Calculated properties

PBEsol run on PdAl4Si in I41/amd (remark: without LO-TO splitting) finished: highest zone-center phonon frequency = 362 cm⁻¹
PBEsol run on SrCaGa4 in F-43m, neutral Sr-on-Ca antisite, 48-atom cell, from the pure elements finished: formation energy = 0.08 eV
PBEsol run on Pb2CdS2Se(0 1 0) surface in P1, 8.4 Å thick film finished: ionization potential = 4.79 eV
r2SCAN run on L12 TaCo3 in Pm-3m, Ga-on-Co substitution (Ga(Co)), 1/24 substitution finished: substitution energy = -0.31 eV
r2SCAN run on CaZn2O3 in Immm finished: volume = 11.6 Å³ per atom
PBEsol run on Hf2PdAl3 in P63/mmc, Sn-on-Al substitution (Sn(Al)), 1/18 substitution finished: substitution energy = 0.53 eV
LDA run on Al5P2As2Sb in Cm finished: calculated widest gap near the Fermi level = 0.275 eV, calculated gap between filled and empty levels = 0.275 eV
EAM (force field) run on Zr3NiCu2Al3 in P-62m finished: volume = 16.5 Å³ per atom
PBEsol+DMFT run on PbMn2O6 in P-31m (remark: not the ground state) finished: calculated band gap = 1.28 eV
PBEsol run on Ti2NbVO8 in Imm2 finished: formation energy = -2.83 eV per atom
TM run on HfZr3Sb2P2 in P3m1, Se-on-P substitution (Se(P)) (next to 3 Hf and 3 Zr), 1/8 substitution finished: substitution energy = 0.65 eV
r2SCAN run on Sr2Au3Ga in Pmm2, Zn substituting for Ga, 1 in 4 finished: substitution energy = 0.25 eV
r2SCAN run on Ru2Pt5AgAl7 in Cm, Si-on-Al substitution (Si(Al)) (site 4 of 7), 1/21 substitution (remark: doubtful: the cells may differ in a second way, such as a distortion that only some of them made, so their differences needn't come from the stated change) finished: density of states within about 0.4 eV of the Fermi level = 0.487 states/eV per atom
r²SCAN+SOC run on Cd3Hg2Se2Te3(0 1 0) surface in Cm, 9.0 Å thick film (remark: doubtful: it includes the strain energy of another functional's geometry) finished: surface energy = 0.21 J/m²
SOGGA run on HfZrNi2Ge2 in Pmn21 (remark: doubtful: it includes the strain energy of another functional's geometry) finished: formation energy = -0.87 eV per atom
PBEsol run on Ti4O in Pmmm, neutral vacant Ti site (Va(Ti)) (site 2 of 6), calculated in a cell of 30 atoms (remark: doubtful: the average over energy may be far from the value at the Fermi level itself, and can even change the other way) finished: density of states within about 0.4 eV of the Fermi level = 0.811 states/eV per atom
r2SCAN run on Nb2Mo2CN3 in P2/m, O substituting for N (site 2 of 3), 1 in 12 finished: substitution energy = -0.78 eV
HISS run on Y2Ir3CoGa4 in P-4m2 finished: density of states within about 0.4 eV of the Fermi level = 0.338 states/eV per atom
rVV10 run on In4SeS7 in Cm finished: density = 4.416 g/cm³, mean distance to the nearest neighbour = 2.436 Å, lattice constant a = 21.48 Å, lattice constant b = 3.838 Å, lattice constant c = 7.144 Å, β of the conventional cell = 103.1 °
r2SCAN run on Ti5ZnAl4 in P4/mmm, neutral Zn vacancy, 40-atom cell finished: mean outward shift of the defect site's first shell of neighbours = -0.012 Å, largest shift of a host atom = 0.056 Å
PBEsol run on Y3Au5 in P-62m finished: calculated band gap = 0.00 eV
PET-OMAD-S (machine-learned potential) run on Ag8Al7Sn in C2/m, close dopant pair finished: interaction energy of the pair (negative for attraction) = -0.058 eV
r2SCAN run on IrRhAl4(0 1 0) surface in C2/m, 7.1 Å thick film finished: mean distance to the nearest neighbour = 2.530 Å, distance between the film's outermost nuclei = 5.311 Å, shortest distance between two atoms = 2.491 Å
HSE06 run on CoAl12 in Im-3, (001) surface, 11.1 Å film (remark: doubtful: it includes the strain energy of another functional's geometry) finished: surface energy = 1.04 J/m²
r²SCAN+SOC run on Sr4ZnIn(1 1 0) surface in P4/mmm, 11.2 Å thick film finished: work function = 2.70 eV
PBEsol run on Zr6Cu2PN in C2/m finished: longitudinal speed of sound in a polycrystal = 5.593 km/s, transverse speed of sound in a polycrystal = 2.913 km/s, elastic Debye temperature = 373.5 K
r2SCAN run on Ba2Sr8Mg(1 1 0) surface in C2/m, 18.2 Å thick film finished: density of states within about 0.2 eV of the Fermi level = 1.351 states/eV per atom
r2SCAN run on Ba2CuO3 in Immm, (100) surface, 3.8 Å film (remark: doubtful) finished: density of states within about 0.2 eV of the Fermi level = 0.269 states/eV per atom
HSE06+D3(BJ) run on In2Ga2SeTe3 in P3m1, neutral vacant Te site (Va(Te)) (site 1 of 3), supercell size: 32 atoms, reference: pure elements (remark: doubtful: it includes the strain energy of another functional's geometry) finished: formation energy = 2.66 eV
r2SCAN run on BaSe3 in Cmcm, As-on-Se substitution (As(Se)) (5-fold site), 1/24 substitution finished: substitution energy = 1.46 eV
r²SCAN+rVV10 run on NiCr2TiO6 in R3, Zr-on-Ti substitution (Zr(Ti)), 1/4 substitution finished: calculated widest gap near the Fermi level = 1.876 eV, calculated gap between filled and empty levels = 1.876 eV
SG4 run on Pb2GeBr6 in P-31m finished: mean electron effective mass = 0.38 electron masses